Calculated properties

We ran PBEsol (partly with r2SCAN force constants) + T-matrix and Boltzmann transport on Mn at the Zn position in OZn (charge state 0, 5 unpaired spins, defect concentration 1e20 cm⁻³, isotropic average) (remark: the same calculation in r2SCAN missed its lab check; leaves out scattering by the defect's spin or reorientation) and found that its phonon thermal conductivity at 300 K with the defect's mass mismatch but unchanged force constants is 46.0 W/m-K and its lattice thermal conductivity κL at 300 K including only the force-constant perturbation of the defect is 41.0 W/m-K.